[r2SCAN] intermetallic V2Ru3Pt [No. 141]: nearest neighbours (Ru–Pt) = 2.65 Å, nearest neighbours (V–Ru) = 2.65 Å
[r2SCAN] Sr4CaTa3O12 [Im-3m]: nearest neighbours (Ta–O) = 1.92 Å, nearest neighbours (Ca–O) = 2.18 Å, nearest neighbours (Sr–O) = 2.89 Å